First-principles data

At the LDA level, a Bi substitutional on Ti (BiTi) (site 1 of 2) in WTi₃O₈ [Cmmm, no. 65] (1 in 6) (remark: doubtful: it includes the strain energy of another functional's geometry) shows an energy of substitution of 6.54 eV.
At the GGA-PBEsol level, an Al substitutional on Zn (AlZn) (site 2 of 2) in 4H-ZnS [P6₃mc, no. 186] (under +1.6% of biaxial strain in the (0001) plane, 1 in 16) shows an energy of substitution of 1.01 eV.
According to revPBE+D3, an I substitutional on S (IS) in Ga₄TeSSe₂ [P3m1, no. 156] (1 in 4) (remark: doubtful: it includes the strain energy of another functional's geometry) has an energy of substitution of 0.99 eV.
According to GGA-PBE, a Ga substitutional on Ge (GaGe) (next to 1 Mo, 5 Si and 4 W) in W₂MoGe₂Si₄ [Cm, no. 8] (1 in 6) has an energy of substitution of -0.15 eV.
According to optB88-vdW, a Se substitutional on Br (SeBr) in a sheet of Ca₂CuO₂Br₂ (1 in 8) (remark: doubtful: it includes the strain energy of another functional's geometry) has an energy of substitution of 2.17 eV.
At the SevenNet-0 (machine-learned potential) level, a Si substitutional on Ga (SiGa) in Cu₂InGaO₄ [P-3m1, no. 164] (1 in 4) shows an energy of substitution of -1.10 eV.
At the GGA-PBEsol level, a P substitutional on O (PO) (site 1 of 6) in GaAl₃O₆ [Cm, no. 8] (1 in 18) shows an energy of substitution of 6.88 eV.
According to r²SCAN, a Cd substitutional on In (CdIn) in HgInGaTe₄ [I-4, no. 82] (1 in 5) has an energy of substitution of 0.76 eV.